DFT results

Calculations on ErMnO3 [Pnma] (element: O, face: (0 0 1)) with r2SCAN+U yield an energy of a vacancy of O in a face of 3.02 eV.
With r2SCAN+U, we obtain for VO2(M1) [P2_1/c, #14] an energy of a vacancy of O in a face of 3.15 eV.
With DFT-r2SCAN, we obtain for Zr6Nb2O17 [C2, #5] an energy of a vacancy of O in a face of 4.03 eV.
With r2SCAN+U, we obtain for alpha-V2O5 [Pmmn] (element: O) an energy of a vacancy of O in a face of 1.89 eV.
With r2SCAN+U, we obtain for SrBi6V4O20 [P-1, #2] an energy of a vacancy of O in a face of 3.82 eV.
With r2SCAN+U, we obtain for CaCoGeO4 [Pnma, #62] an energy of a vacancy of O in a face of 3.80 eV.
Calculations on orthorhombic Gd2TiO5 with r2SCAN+U yield an energy of a vacancy of O in a face of 5.91 eV.
Calculations on perovskite CdVO3 with r2SCAN+U yield an energy of a vacancy of O in a face of 3.21 eV.
Calculations on Mn2Sn3O8 [C2/m, #12] (element: O, face: (0 1 0)) with r2SCAN+U yield an energy of a vacancy of O in a face of 1.43 eV.
Calculations on MoO3 [Ama2, #40] (element: O) with r2SCAN+U yield an energy of a vacancy of O in a face of 2.56 eV.
Calculations on Fe19Si12O48 [P-1, #2] with r2SCAN+U yield an energy of a vacancy of O in a face of 4.31 eV.
Calculations on AcVO4 [P2_1/c, #14] (element: O) with r2SCAN+U yield an energy of a vacancy of O in a face of 5.03 eV.
With r2SCAN+U with 0 eV on W, we obtain for ferberite (FeWO4) (element: O, u: W 0) an energy of a vacancy of O in a face of 5.30 eV.
Calculations on TiSnO4 [Cmmm, #65] with DFT-r2SCAN yield an energy of a vacancy of O in a face of 2.62 eV.
With r2SCAN+U, we obtain for K3MnV2O8 [C2/m, #12] (element: O) an energy of a vacancy of O in a face of 3.93 eV.
With r2SCAN+U, we obtain for BaY2CoO5 [Pnma, #62] an energy of a vacancy of O in a face of 3.58 eV.